otherwise clean GaAs(110), reaction Cl* → Cl(g) (desorption of a radical) at a surface Ga atom, a neighbouring As bears nothing, 1.35 nm² cell by RPBE//r2SCAN+rVV10 (remark: not checked against measurements) → E<sub>desorption</sub> 2.29 eV
AlSb (110) surface, otherwise clean, reaction H* → H(g) (desorption of a radical) at a surface Al atom, with a bare neighbouring Sb atom, 1.61 nm² surface cell by rev-vdW-DF2//r2SCAN+rVV10 (remark: not checked against measurements) → E<sub>desorption</sub> 1.97 eV
otherwise clean InAs(110), reaction C2H5* → C2H5(g) (desorption of a radical) at a surface In atom, a neighbouring As bears nothing, 1.57 nm² cell by r2SCAN+rVV10 (remark: not checked against measurements) → E<sub>desorption</sub> 0.84 eV